Calculated properties

crystal	symmetry	functional	remark	net moment [μB per atom]	experiment
MgSiO2(CO3)	C2	r2SCAN+rVV10	-	0.00	-
NiFe2S3	R-3c	DFT (r2SCAN)	-	0.00	-
InSiPS2	C2221	r2SCAN+rVV10	-	0.00	-
Ba2FeN2	C2/m	DFT (r2SCAN)	-	0.00	-
BaMnSbSe4	Pnnm	DFT (r2SCAN)	-	0.00	-
Ag3GaI4	P63mc	r2SCAN+rVV10	-	0.00	-
Zr3MoN6	Cmc21	DFT (r2SCAN)	-	0.00	-
tetragonal V5Si3	-	DFT (r2SCAN)	-	0.00	-
ZnPd2SiO5	P2/m	DFT (r2SCAN)	-	0.00	-
MnScZrS4	Imma	DFT (r2SCAN)	-	0.00	-
Ba3YInSb4	Pna21	DFT (r2SCAN)	-	0.00	-
BeNi4Al6SiO16	I-42d	DFT (r2SCAN)	-	0.00	-
Mn2TiO4	P-3m1	r2SCAN+U	-	0.00	Mn2TiO4 (spinel, Fd-3m): saturation moment per atom = 0.071 μB (4.2 K, saturation)
Mo2N3	Cmc21	DFT (r2SCAN)	-	0.00	-
Ti2MnAl	Fm-3m	DFT (r2SCAN)	-	0.01	-
NiFe2SiO6	P-1	r2SCAN+U	-	0.20	-
Nb3Mn3GeSiB	P-6	DFT (r2SCAN)	-	0.00	-
BaIn2BiSb	P2/m	r2SCAN+rVV10	-	0.00	-
AgBi3	P3m1	r2SCAN+rVV10	-	0.00	-
Zn2CoF6	R-3m	r2SCAN+U	the magnetic order is undecided	0.33	-
Ni3Al4Ge3	Im-3m	DFT (r2SCAN)	-	0.00	-
Ti2Co3CuAl2	Pn-3m	DFT (r2SCAN)	the magnetic order is undecided	0.00	-
CaSnO3	Pnma	DFT (r2SCAN)	-	0.00	-
AuSbS3	P31m	r2SCAN+rVV10	-	0.00	-